DFT results

Within r2SCAN, a freestanding nanowire (growth direction [100], diameter 0.65 nm) of Al3Sc in Pm-3m (modeled as a periodic Al6Sc2 cell of 8 atoms) (remark: another spin state competes) is found to have a DOS at EF of 0.652 states/(eV atom).

Randomly distributed C interstitials in NiSi2 in Fm-3m (defect-to-lattice-site ratio 2.9:100) was studied in PBEsol (remark: many defects may have changed form on relaxing), where its DOS at EF equals 0.28 states/(eV atom).

An isolated 0.9 nm thick (0001) slab of Pd2Si in P-62m (5-atomic-layer slab, Pd/Si termination on both sides, each cut 1.75 Å above the adjacent Pd/Si layer) was studied in PBEsol on rescaled r²SCAN geometries, where its DOS at EF equals 0.165 states/(eV atom).

Randomly placed Si atoms on W sites in WSi2 in I4/mmm (12.2 per 100 lattice sites, or 37% of the W sites) was studied in LDA on PBEsol geometries (remark: the lattice partly rebuilt itself on relaxing), where its DOS at EF equals 0.31 states/(eV atom).

Atomic site-swapping disorder in Al2Ti in Cmmm (chemical long-range order 0.74 on a scale from 0 for random to 1 for ordered) was studied in PBEsol (remark: run without spin, though such a defect may be magnetic), where its DOS at EF equals 0.61 states/(eV atom) and its total energy per atom referenced to the perfect lattice equals 0.104 eV per atom.

Randomly placed Al atoms on Ta sites in Ta2N in P-3m1 (3.0 per 100 lattice sites, or 5% of the Ta sites) was studied in r²SCAN on PBEsol geometries, where its DOS at EF equals 0.36 states/(eV atom).

Within RPBE on rescaled r²SCAN geometries, an isolated 0.67 nm thick (110) slab of Mo in Im-3m (slab of 3 atomic layers, ordered F adlayer (7.1 atoms/nm²) on the top surface) is found to have a DOS at EF per conductor atom of 0.723 states/(eV atom).

Al lattice sites left vacant at random in AlRe2 in I4/mmm (Al-site fraction 19%, overall site fraction 6.2/100) was studied in LDA on PBEsol geometries (remark: a cell changed shape, which a film might not allow), where its DOS at EF equals 0.47 states/(eV atom).

An isolated 0.67 nm thick (111) slab of Ir in Fm-3m (slab of 3 atomic layers, ordered H adlayer (7.8 atoms/nm²) on the top surface) was studied in PBEsol + non-self-consistent spin-orbit coupling on rescaled r²SCAN geometries, where its DOS at EF per conductor atom equals 1.09 states/(eV atom).

Atomic site-swapping disorder in NbSi2 in P6222 (chemical long-range order 0.76 on a scale from 0 for random to 1 for ordered) was studied in r²SCAN on PBEsol geometries, where its DOS at EF equals 0.34 states/(eV atom) and its total energy per atom referenced to the perfect lattice equals 0.251 eV per atom.

W65O35 in amorphous form (formed by rapid cooling of the melt) was studied in PBEsol (remark: its elements have begun to separate, so it may depend on the cell's size; not fully relaxed; a learned potential made the glass), where its density of states at the Fermi energy N(EF) equals 0.47 states/(eV atom).

Atomic site-swapping disorder in SiTi in Pnma (chemical long-range order 0.50 on a scale from 0 for random to 1 for ordered) was studied in r²SCAN on PBEsol geometries (remark: run without spin, though such a defect may be magnetic; the lattice partly rebuilt itself on relaxing; a cell changed shape, which a film might not allow), where its DOS at EF equals 0.62 states/(eV atom) and its total energy per atom referenced to the perfect lattice equals 0.390 eV per atom.

An isolated 1.07 nm thick (001) slab of Si2Ti in Fddd (slab of 5 atomic planes plus an ordered array of 5.1 nitrogen adatoms per nm² on the upper face, indexed with a shortest and c longest) was studied in RPBE on rescaled r²SCAN geometries, where its DOS at EF per conductor atom equals 0.497 states/(eV atom).

A freestanding nanowire (growth direction [010], diameter 0.57 nm) of Ni2Si in Pnma (modeled as a periodic Ni6Si3 cell of 9 atoms) was studied in RPBE on rescaled r²SCAN geometries, where its DOS at EF equals 0.681 states/(eV atom).

Randomly placed interstitial O atoms in CuAl2 in I4/mcm (6.2 per 100 lattice sites) was studied in r²SCAN on PBEsol geometries, where its DOS at EF equals 0.27 states/(eV atom).

Within RPBE on rescaled r²SCAN geometries, an isolated 2.16 nm thick (0001) slab of NTa in P-6m2 (15-layer slab, Ta-terminated on both sides) (remark: functionals differ widely on its moments) is found to have a DOS at EF of 0.240 states/(eV atom).

Zr lattice sites left vacant at random in SiZr in Cmcm (Zr-site fraction 12%, overall site fraction 6.2/100) was studied in PBEsol, where its DOS at EF equals 0.44 states/(eV atom).

A free-standing 1.24 nm thick (100) film of CoSi2 in Fm-3m (9 atomic layers, both faces Si-terminated, with 7.1 Cl atoms/nm² adsorbed in an ordered layer on the top face) was studied in PBEsol on rescaled r²SCAN geometries, where its DOS at EF per conductor atom equals 0.399 states/(eV atom).

amorphous MoSi2 (melt-quenched) was studied in r²SCAN on PBEsol geometries (remark: a learned potential made the glass), where its density of states at the Fermi energy N(EF) equals 0.35 states/(eV atom) and its energy above the I4/mmm crystal equals 0.444 eV/atom.

Random substitution of aluminum by calcium in Al4Ca in I4/mmm (Al-site fraction 8%, overall site fraction 6.0/100) was studied in r²SCAN on PBEsol geometries (remark: the lattice partly rebuilt itself on relaxing), where its DOS at EF equals 0.32 states/(eV atom).

Within RPBE on rescaled r²SCAN geometries, an isolated 1.29 nm thick (100) slab of AlNi in Pm-3m (9 atomic planes, Al termination on each side, ordered Cl adsorption on the top surface at 6.1 atoms nm⁻²) is found to have a DOS at EF per conductor atom of 0.500 states/(eV atom).

Within r²SCAN on PBEsol geometries, Al lattice sites left vacant at random in Al3Os2 in I4/mmm (Al-site fraction 10%, overall site fraction 6.0/100) is found to have a DOS at EF of 0.46 states/(eV atom).

Within RPBE on rescaled r²SCAN geometries, a free-standing 2.04 nm diameter [110] nanowire of Ag in Fm-3m (55 atoms per repeat) is found to have a DOS at EF of 0.316 states/(eV atom).

Within PBEsol on rescaled r²SCAN geometries, an isolated 1.19 nm thick (111) slab of W in Im-3m (13-layer slab) is found to have a DOS at EF of 0.489 states/(eV atom).